DFT results

Ru2BaSb2 in I4/mmm, #139 by HISS => density of states within about 0.2 eV of the Fermi level 0.209 states/eV per atom
PtSnTiS6 in R3, #146, +2.4% (0001) biaxial strain, out-of-plane dimension fixed by r2SCAN+D3(BJ) (remark: doubtful: the cells may differ in a second way, such as a distortion that only some of them made, so their differences needn't come from the stated change) => lowest optical phonon at the zone centre (negative if imaginary) 52.11 cm⁻¹
MgIn2SnAs4 in I-42m, at 0.5 GPa by hybrid DFT (HSE06) => theoretical band gap 0.9 eV
LuY2AlO6 in P3m1, #156 by DFT (r2SCAN) => mean electron mass 0.52 m_e
Hf2La2O7 in C2/m, #12 by MACE-MPA-0+D3(BJ) (machine-learned potential) => volume 18 Å³/atom
TiIrNiZn in I-4m2 by DFT-PBEsol (remark: doubtful) => Drude plasma energy (along c) 7.222 eV, resistivity times mean free path, ρλ (along c) 5.312 10⁻¹⁶ Ω m²
PtRhMo2 in P4/mmm, #123 by DFT-PBEsol => elastic Debye temperature 472.4 K
Sc2InN3 in I-4m2, #119 by DFT-PBEsol => density 4.667 g/cm³, mean distance to the nearest neighbour 2.104 Å, lattice constant a 3.481 Å, lattice constant c 14.49 Å, mean distance from the Sc site to its 4 nearest neighbours 2.096 Å
NbScSe4 in P2/c, #13 by DFT (r2SCAN) => density of states within about 0.4 eV of the Fermi level 0.280 states/eV per atom
Ru2MoZr3Si3 in Amm2, #38 by HSEsol => volume 16 Å³/atom
Cs2HgGeSe4 in I-4 by DFT (LDA) => theoretical band gap 1.0 eV
CdHg4Se2Te3 in Imm2, #44, -0.5% (010) biaxial strain by DFT-PBEsol => lowest optical phonon at the zone centre (negative if imaginary) 15.01 cm⁻¹
yavapaiite-type HfBaP2O8, uniaxially strained by -1.5% along [001] by DFT-PBEsol => lowest optical phonon at the zone centre (negative if imaginary) 31.30 cm⁻¹, mean electronic relative permittivity 3.049, long-wavelength refractive index (mean over directions) 1.746
Au2KPSe4 in I222, #23, 3 GPa by hybrid DFT (HSE06) => lowest optical phonon at the zone centre (negative if imaginary) 14.20 cm⁻¹
WHfAg2O6 in R-3, #148, using the Na2HfWO6 cell parameters by TPSSh => theoretical band gap 2.4 eV
Cu3YAs2 in P-3m1, #164 by DFT-PBEsol => energy of formation -0.5 eV/atom
Cr3Si in Pm-3n, -3% biaxial strain in the (111) plane by hybrid DFT (HSE06) => density of states within about 0.2 eV of the Fermi level 0.483 states/eV per atom, energy relative to the unstrained cell 35.64 meV/atom, mean in-plane stress, positive in tension -18.14 GPa
GaTa6Sb in Pm-3, #200 by DFT (LDA) => density of states within about 0.2 eV of the Fermi level 1.191 states/eV per atom
Al4S4TeSe in Cm by r2SCAN+D3(BJ) => shortest distance from S to its first shell of neighbours 2.218 Å, longest distance from S to its first shell of neighbours 2.387 Å
Al4PAs3 in Pm, #6 by GFN1-xTB (tight binding) => lowest optical phonon at the zone centre (negative if imaginary) 45.96 cm⁻¹
CaZnGa2 in R-3m by DFT (r2SCAN) => energy of formation -0.4 eV/atom
BiAsTa2O8 in P-1, #2 by DFT-PBEsol => static permittivity 29
Ga7PAs6 in R3m, #160 by DFT-PBEsol => theoretical smallest direct gap 0.556 eV
WCrCl5F in P1, #1 by HISS (remark: not the ground state) => net moment 0.0 μB/atom
AuTa2 in P4/nmm, #129 by EAM (force field) (remark: doubtful: it relaxed to a cell whose proportions differ from the given one's by over 8%; without LO-TO splitting) => top optical phonon 140 cm-1
Rh3YB2 in P6/mmm, #191 by DFT (r2SCAN) => volume 13 Å³/atom
NaMgBiO4 in I-4, at 20 GPa by hybrid DFT (HSE06) => volume 11 Å³/atom
Pt2CdZnMg2O8 in Imm2, #44 by hybrid DFT (HSE06) => lowest optical phonon at the zone centre (negative if imaginary) 115.3 cm⁻¹
In2Al5P7 in R3m by DFT-PBEsol => energy of formation -0.5 eV/atom
yavapaiite-type BaGeP2O8 by DFT-PBEsol => shear modulus (Hill average) 50.65 GPa, Young's modulus (Hill average) 124.9 GPa, Poisson's ratio (Hill average) 0.233, longitudinal speed of sound in a polycrystal 5.840 km/s, transverse speed of sound in a polycrystal 3.446 km/s
rhombohedral FeBiO3 in R3c, #161 by DFT (r2SCAN) => theoretical band gap 1.9 eV
Sc4N2O3 in C2/m, #12 by DFT-PBEsol => energy of formation -2.7 eV/atom